Computed values

We ran PBEsol on HSE06 geometries on the (Au_Si + Al_Si) complex in diamond cubic silicon (charge -1, spin 1/2, about Cs symmetry, nucleus: Si with 4 Si at 2.32 to 2.36 Å, 4.7 Å from the atom with the most spin, mean of 2 alike) and found that its net spin on the atom (in its Voronoi cell) is 0.016 electrons.